PBEsol gives the (11-20) face of ZnCdAsI [R3m, no. 160] (t_film = 6.6 Å) a mean distance to the closest neighbouring atom of 2.489 Å, a slab thickness between the outermost nuclei of 5.082 Å and a minimum distance between any two atoms of 2.326 Å. LDA predicts that the (001) face of TiGe2O6 [C2, no. 5] (t_film = 5.8 Å) has a surface energy of 1.59 J/m^2. PBE predicts that the (11-20) face of NbHfN2 [P-6m2, no. 187] (t_film = 4.6 Å) has an E_vac − E_F of 3.80 eV. PBEsol gives In3As2P [Cmc21, no. 36] an elastic Debye temperature θ_D of 249.2 K. r²SCAN+D3(BJ) gives a F_O center in ilmenite NbLiO3 (substitution level 1/24) (remark: doubtful: it includes the strain energy of another functional's geometry) a substitutional energy of 0.40 eV. TPSS gives the (100) face of Sn3Se2Te [Immm, no. 71] (t_film = 8.7 Å) an IP of 4.35 eV. PBEsol+D3 gives a 2D sheet of As2Se3 [C2/m, no. 12] (layer count 2) an IP of 5.10 eV. r²SCAN+rVV10 gives the (0001) face of Y2O3 [R-3c, no. 167] (t_film = 10.1 Å) a conduction band minimum below the vacuum level of 0.90 eV. As measured, Y2O3 (Ia-3) has an electron affinity of 1.84 eV.